Simulation summary

Task: estimate the DFT-r2SCAN result for monoclinic Sc4OsCl4 [C2/c].
Answer: calculated bandgap 0.9 eV

Q: What does DFT-PBEsol give for Ta2MoW2CrN6 [C2/m]?
A: The calculated bandgap is 0.0 eV.

Q: What does DFT-HSE06 give for tetragonal RuRh8 [I4/mmm]?
A: The calculated bandgap is 0.0 eV.

Q: What does HSE12 give for a tetragonal Nb4VIr5(110) slab [P4/mmm] (film 4.0 angstroms in thickness)?
A: The calculated bandgap is 0.0 eV.

Task: estimate the HISS result for an orthorhombic Cd3Zn2S3Se2(100) slab [Imm2] (film 6.0 angstroms in thickness).
Answer: calculated bandgap 2.8 eV

Q: What does N12-SX give for a rhombohedral RbTlI2(10-10) slab [R-3m] (film 4.3 angstroms in thickness)?
A: The calculated bandgap is 2.5 eV.

Q: What does rev-vdW-DF2 give for a nanosheet of monoclinic PtSSe [Pm] (2 layers thick)?
A: The calculated bandgap is 0.7 eV.

Q: What does r2SCAN+rVV10 give for a tetragonal Ta2Co2Al(100) slab [P4/mbm] (film 13.6 angstroms in thickness)?
A: The calculated bandgap is 0.0 eV.